First-principles data

crystal & symmetry & case & theory & remark & K$_0$ [GPa] & lab value \\
\hline
Ba$_2$IrNiO$_6$ & Fm-3m, #225 & - & r²SCAN & doubtful: the cell isn't fully relaxed & 131 & - \\
Mo$_4$SiC$_2$P & P-6m2, #187 & - & PET-OMat-S (machine-learned potential) & - & 211 & - \\
Ni$_3$S & C2/m, #12 & - & MACE-MPA-0 (machine-learned potential) & - & 135 & - \\
cesium hexachlorocerate(IV) & P-3m1, #164 & - & HSE & - & 12 & - \\
NbCr$_3$Al$_2$C$_2$ & P3m1, #156 & - & r²SCAN & - & 195 & - \\
Sn5GeSi4 & Cm & - & MACE-MPA-0 (machine-learned potential) & - & 60 & - \\
BeCd6Te7 & R3 & - & GGA-PBEsol & - & 44 & - \\
ordered AlGaS$_{0.5}$Te$_{2.5}$ & Cm, #8 & - & SevenNet-l3i5 (machine-learned potential) & - & 23 & - \\
Ta4WMo3 & C2/m & - & MACE-MPA-0 (machine-learned potential) & - & 277 & - \\
ScPt$_5$P & P4/mmm, #123 & - & MACE-MPA-0 (machine-learned potential) & - & 212 & - \\
ScNi$_2$TaO$_6$ & R3, #146 & - & HSE & - & 192 & - \\
Ni$_3$Au & P6$_3$/mmc, #194 & at the lattice parameters of Ni$_3$In & MACE-MPA-0 (machine-learned potential) & - & 136 & - \\
cubic perovskite sodium niobate & - & - & AFQMC & - & 207 & NaNbO3 (Pbcm): bulk modulus = 157.5 GPa (298 K) \\
Ba2RuCdN & P4/mmm & - & r²SCAN & - & 58 & - \\
CuGaSTe & Cc & - & HSE & - & 63 & - \\
MgCdTe2 & Amm2 & - & PET-MAD-S 1.6 (machine-learned potential) & - & 20 & - \\